compound; system; method; normal kinetic energy of the I atom at 22.79 fs [eV]; normal kinetic energy of the I atom at 49.19 fs [eV]; normal kinetic energy of the I atom at 79.99 fs [eV]; normal kinetic energy of the I atom at 123.99 fs [eV]; normal kinetic energy of the I atom at 183.39 fs [eV]
H-terminated Si(111) (initially one H per surface Si) with 5.2 H atoms per nm² replaced by I; recoil ejection of I from the surface, kick along the outward normal to the I atom, which has 1 I-Si bond to the surface and is outermost, 1.15 nm² cell at 0 K, one trajectory after a recoil of 3.7 eV; r²SCAN molecular dynamics; 3.02; 2.04; 1.18; 0.62; 0.39